We ran ωB97M-V without VV10//ωB97X-D3(BJ) on gaseous MoCl(CO)2 (name: dicarbonylchloromolybdenum) (remark: not checked against measurements; a ground state's spin is unsure) and found that its isotropic static electronic polarizability is 13.5 Å³. When the reaction CH3C(C)CC(CH2)CH2* → CH3C(C)CC(CH)CH2* + H* on Ru(10-15) is calculated with r2SCAN+rVV10//rev-vdW-DF2 (remark: not checked against measurements), the ΔE of reaction with adsorbates at infinite separation is -0.15 eV. We ran DFT (r2SCAN) on the S_Ru substitution at the CSL Σ7 (321)[-111] symmetric tilt boundary in RuAl (CsCl structure) (substitutional at a Ru site 1.1 Å from the GB plane, one solute per 1.00 nm²) (remark: not checked against measurements; the solute relaxes over 1 Å off that site) and found that its E_seg vs. substitutional solute in bulk RuAl (E_seg < 0: segregation favored) is -1.31 eV. We ran rev-vdW-DF2 on Zn in place of one Si atom in the top plane of the Si-terminated Mo3Si(110) surface (remark: this method missed its lab check on pure metals) and found that its formation energy of substitutional Zn on the Si site (referenced to the elemental solids) is 1.07 eV and its segregation energy relative to the equivalent site 3.2 Å below the surface (negative if this site is favored) is -0.01 eV. We ran r2SCAN+rVV10 on polar orthorhombic Hf0.5Zr0.5O2 (space group Pca2₁) (uniform cation-plane-crossing switching path through Pbcm (oxygen crosses), (001) film, ε_biax = +3%, one quasirandom Hf16Zr16O64 cell) (remark: this method missed its lab check; real films switch at far lower fields) and found that its intrinsic coercive field from max. dE/dP along the path, forward switching is 14.7 MV/cm and its ideal coercive field from the steepest point of the switching energy profile, backward is 14.8 MV/cm. When Y on Hf's site next to interstitial H in HfZrO4 (Pc) (polar orthorhombic phase, Hf and Zr in alternate (001) planes, charge -2, C1 symmetry) is calculated with HSE06 at r2SCAN's lattice, the d(H–Zr) at the defect is 1.995 Å. We ran ωB97M-V/SMD//B3LYP-D4 with 12 explicit outer waters and a learned potential's vibrations on the aqueous conversion of [Cu(C6H4NO2)(H2O)4]⁺ (octahedral, doublet, ligand bound by 1 carboxyl O and 1 ring N) to [Cu(C6H4NO2)(H2O)3]⁺ (square pyramidal, doublet, ligand bound by 1 carboxyl O and 1 ring N) (balanced by liquid water; ligand, in any protonation state: picolinate) (remark: not checked against measurements; unsure by about 10 kJ/mol) and found that its standard-state Gibbs free energy change (25 °C) is 2.0 kJ mol⁻¹. We ran HSE06 on r2SCAN geometries (VASP) on substitutional Ga on the Si site at the (111) extrinsic stacking fault in cubic Si (Fd-3m, cubic) (charge state 0, with its electron or hole retained, as under heavy doping) (remark: not checked against measurements; the cell has little or no gap) and found that its segregation energy at the site closest to the fault plane (negative = bound) is -0.077 eV and its ΔE_seg (most favorable site near the fault, negative = segregation favored) is -0.094 eV. When a C atom (in a molecule with no bond to the surface; bonded to 3 H and Hf) of intact adsorbed Hf(MeCp)2Me(OMe) on amorphous SiO2 with 4.1 Si-CH3 per nm² (coverage 0.69 per nm²) is calculated with HSE06 ΔSCF on r2SCAN+rVV10 geometries (remark: its lab check passed, but had no case like this; one small patch, and a learned potential made the glass), the C 1s core ionization energy (relative to the vacuum level of the surface with no adsorbate, calibrated using one experimental peak) is 287.51 eV. When Ni replacing Al (Ni_{Al}) in monoclinic AlCu (C2/m, monoclinic) (Al(4i) site with d_NN = 2.43 Å (to Cu), cell angle β = 125°) is calculated with DFT (r2SCAN) (remark: not checked against measurements), the defect formation energy relative to the lowest-energy Ni site at the Cu-rich limit where a native defect becomes spontaneous is 1.23 eV, the defect formation energy relative to the lowest-energy Ni site at the Al-rich limit where a native defect becomes spontaneous is 2.13 eV and the formation energy above that of the most favorable Ni site, for chemical potentials at the middle of their allowed range is 1.68 eV. When a vacancy of N next to a vacancy of Si in beta-Si3N4 (P63/m) (charge 0, spin 1/2, on the N site with 3 Si at a mean 1.73 Å, about Cs symmetry, nucleus: Si with 4 N at 1.73 to 1.74 Å, 4.04 Å from the atom with the most spin, mean of 2 alike) is calculated with hybrid DFT (HSE06) (remark: the isotropic part lacks core polarization), the A_iso(²⁹Si) is -1.90 MHz and the anisotropic HF interaction constant b for ²⁹Si (defined by A∥ = a + 2b) is -0.54 MHz. When iPrOH adsorbed on amorphous Al2O3 with 7.2 F per nm² (molecular adsorbate, areal density 0.90 nm⁻²) is calculated with r2SCAN+rVV10 (remark: one small patch, and a learned potential made the glass; the surface is metastable, as it has a lower form), the surface deformation energy is 0.47 eV, the deformation energy of the adsorbate is 0.09 eV, the ΔE_int of the deformed adsorbate and slab is -2.32 eV and the non-local van der Waals contribution to the adsorption energy is -0.24 eV. When W at the Σ7 (321)[-111] symmetric tilt grain boundary in bcc Mo (solute concentration at the boundary of 1 atom/0.93 nm²) is calculated with DFT (PBEsol) (remark: only its sign in r2SCAN was checked against measurements), the solute-induced change in the work of separation per solute atom in the Rice-Wang model, lowest-energy site on either fracture surface (negative = embrittling) is -0.02 eV. When the initial uptake of bis(ethylcyclopentadienyl)ruthenium after the inhibitor butanal (100 Pa; a full layer wherever it stays) on clean Ru(0001) vs. AlN(0001) with 75% of the surface Al atoms terminated by NH2 and 25% by NH3 (partial pressure of the precursor: 10 Pa) is calculated with transition-state theory on rev-vdW-DF2//r2SCAN+rVV10 (no better than guessing on published processes) (remark: this method missed its lab check on sticking probabilities; first steps on ideal surfaces, not a film's selectivity; this approach missed its lab check on selectivity; uptake on AlN is rough; uptake on Ru(0001) is rough), the log10(R_Ru(0001)/R_AlN) for uptake at 150 °C is 22.8, the log10(R_Ru(0001)/R_AlN) for uptake at 250 °C is 18.2 and the log10(R_Ru(0001)/R_AlN) for uptake at 350 °C is 15.1. When the reaction Hf(MeCp)2Me(OMe) → Hf(MeCp)2(OMe)* + Me* (Hf(MeCp)2Me(OMe) = methoxo(methyl)bis(methylcyclopentadienyl)hafnium) at a full inhibitor layer of (dimethylamino)trimethylsilane (bound by SiMe3(NMe2) → SiC5H14N* + ½ H2; 2.0 per nm²) on clean W(110) surface (cell footprint 1.48 nm²) is calculated with r2SCAN+rVV10 (remark: not checked against measurements; a product has no bond to the surface, and might desorb; the inhibitors move aside, over an unknown barrier), the energy of the adsorbed products relative to the separated reactants is -0.16 eV. When the mean line of the regular O atoms inside the amorphous HfO2 in a stack of amorphous HfO2 on an amorphous SiO2 substrate (structural model 2) is calculated with PBEsol on HSE06 geometries (remark: one small model of the interface), the standard deviation of the site-resolved initial-state O 1s XPS shifts is 0.25 eV. We ran scalar-relativistic r2SCAN on an isolated pair of neutral Se and Cd atoms (lowest electronic state found, classical scattering by the repulsive part of the potential, Se striking Cd at rest, by laboratory energy) (remark: not checked against measurements) and found that its nuclear stopping cross-section S_n(E) at E = 170 eV is 377 eV Å², its nuclear stopping cross-section S_n(E) at E = 511 eV is 733 eV Å², its nuclear stopping cross-section S_n(E) at E = 1703 eV is 1380 eV Å² and its nuclear stopping cross-section S_n(E) at E = 5108 eV is 2150 eV Å². When the reaction Ir(EtCp)(CO)2* → Ir(cyclo[C(CHCH3)CHCHCHCH])(CO)2* + H* on Ir(111) is calculated with RPBE//rev-vdW-DF2 (remark: this method puts whole depositions too far uphill), the ΔE of reaction with adsorbates at infinite separation is -0.44 eV. When an O atom (neighbours Zn at 1.96 Å (which has 4 O), In at 2.11 Å (5 O), In at 2.13 Å (5 O), Zn at 2.32 Å (4 O)) in low-density amorphous structure of InGaZnO4 at 4.75 grams per cubic centimetre (pristine, quenched model 3, 1 eV broadening, energies calibrated against the measured ZnO peak) is calculated with LAK with a full core hole on r2SCAN geometries (remark: not checked against measurements; a learned potential made the glass), the absolute height of the 1st of 3 peaks in the oxygen K-edge absorption spectrum is 1.01 Mb, the maximum cross-section σ_max of O K-edge absorption peak 2 of 3 is 0.59 Mb and the O K-edge NEXAFS cross section at the 3rd of 3 maxima is 0.36 Mb. We ran DFT (PBEsol) on Ir self-diffusion along the coherent interface of Ir(111) with Ru(0001) (surface cell ratio 1:1, misorientation 0°, Ru strain ε1 = 0.5%, ε2 = 0.5%) (remark: the same calculation in r2SCAN missed its lab check; an idealized interface) and found that its E_f(V_Ir) is 1.93 eV. We ran ωB97M-V//ωB97X-D3(BJ) on the gas-phase dissociative electron attachment e⁻ + AlCl2(dmae) → AlCl2⁻ + dmae (dmae: 2-dimethylaminoethoxo) (remark: not checked against measurements) and found that its thermochemical reaction threshold ΔE(0 K) is 3.77 eV. When the reaction [C2H6N]* + Mo(C6H6)2 → [C2H6N]Mo(C6H6)* + C6H6 at a full inhibitor layer of bis(dimethylamino)dimethylsilane (bound by SiMe2(NMe2)2 → SiC4H12N* + C2H6N*; 1.1 per nm²), less one molecule per cell, on pristine (100) surface of TiN (cell footprint 1.78 nm²) is calculated with r2SCAN+rVV10 (remark: not checked against measurements; from a constrained structure, not a true saddle; its electronic state is in doubt), the activation energy from the adsorbed state is 2.43 eV. When an O atom (neighbours Ga at 1.85 Å (which has 5 O), In at 2.08 Å (6 O), In at 2.13 Å (6 O)) in amorphous In-Ga-Zn oxide (In:Ga:Zn = 2:1:1) (defect-free, quenched sample 2, 1 eV broadening, energy scale calibrated to ZnO's measured peak) is calculated with r2SCAN with half a core hole (remark: not checked against measurements; a learned potential made the glass), the absolute height of the 1st of 4 peaks in the oxygen K-edge absorption spectrum is 1.10 Mb, the maximum cross-section σ_max of O K-edge absorption peak 2 of 4 is 0.66 Mb, the O K-edge NEXAFS cross section at the 3rd of 4 maxima is 0.85 Mb and the photoabsorption cross-section σ at O K-edge peak 4 of 4 is 0.96 Mb. We ran r2SCAN-D4//PBE0-D3(BJ) on the gas-phase reaction Pt(nacnac)2 → Pt(nacnac) + nacnac (nacnac: N,N'-dimethyl-2,4-pentanediiminato) (remark: not checked against measurements) and found that its bond-breaking enthalpy at 298 K is 401.2 kJ mol⁻¹.